amorphous oxide with a metal composition of In:Ga:Zn = 1:4:1, O atom (bonded to 1 In and 2 Ga; 2.91 Å from the defect) at an O vacancy holding one H (charge -1; as H on metal; the missing O was bonded to 1 In, 2 Ga and 1 Zn; nearest metals Zn at 2.1 Å, In at 2.2 Å, Ga at 2.2 Å, Ga at 2.8 Å and Zn at 3.1 Å); r2SCAN (remark: such values missed their lab check; a learned potential made the glass; it may ionize in a larger cell; metals trap two of the electrons, and in HSE06 such forms are almost never as stable as charge +1); quadrupole coupling C_Q of ¹⁷O 6.12 MHz; field-gradient asymmetry η 0.81
alpha-aluminium oxide, pair made of an O-site vacancy and O-site C, net magnetization 0 μB (q = +2), 1 μB (q = +1), metastable geometry for q = +2; HISS; mass-weighted displacement ΔQ between the charge states (+2/+1) 4.34 amu^½ Å; largest displacement of an atom between the charge states (+2/+1) 0.73 Å